First-principles data

| crystal | system | theory | remark | inward force on the departing fragment at 238 fs [eV/Å] |
|---|---|---|---|---|
| reconstructed m-HfO₂(001) (initially bare) with 2.8 per nm² of O→2 Cl substitutions | recoil ejection of HfCl from the surface, kick along the outward normal to the group HfCl as a whole, which has 3 Hf-O and 1 Hf-Cl bonds to the surface and whose Hf lies 2.27 Å below the highest atom, 1.06 nm² cell at 0 K, one trajectory after a recoil of 12.06 eV, the departing fragment being the kicked atoms with any ligands that hung on them, less any that have broken away | r2SCAN molecular dynamics | may be off, as the trajectory didn't conserve energy well | -0.06 |